Simulation summary

pair of neutral In atoms in vacuum, lowest electronic state found, classical scattering by the repulsive part of the potential, by centre-of-mass energy | scalar-relativistic CCSD(T) (remark: not checked against measurements) | momentum-transfer cross section at 100 eV 5.45 Å² | momentum-transfer cross section at 300 eV 3.58 Å²
isolated system of one neutral fluorine atom and one neutral krypton atom, lowest electronic state found, classical scattering by the repulsive part of the potential, by centre-of-mass energy | scalar-relativistic ωB97M-V (remark: not checked against measurements) | momentum-transfer cross section at 100 eV 2.71 Å² | momentum-transfer cross section at 300 eV 1.64 Å² | momentum-transfer cross section at 1000 eV 0.795 Å² | momentum-transfer cross section at 3000 eV 0.356 Å²
an isolated pair of neutral Xe and Pb atoms, lowest electronic state found, classical scattering by the repulsive part of the potential, by centre-of-mass energy | scalar-relativistic r2SCAN (remark: not checked against measurements) | momentum-transfer cross section at 100 eV 6.48 Å² | momentum-transfer cross section at 300 eV 4.13 Å² | momentum-transfer cross section at 1000 eV 2.39 Å² | momentum-transfer cross section at 3000 eV 1.32 Å²
isolated system of one neutral oxygen atom and one neutral gallium atom, lowest electronic state found, classical scattering by the repulsive part of the potential, by centre-of-mass energy | scalar-relativistic Hartree-Fock (remark: not checked against measurements) | momentum-transfer cross section at 100 eV 2.39 Å² | momentum-transfer cross section at 300 eV 1.34 Å² | momentum-transfer cross section at 1000 eV 0.636 Å² | momentum-transfer cross section at 3000 eV 0.288 Å²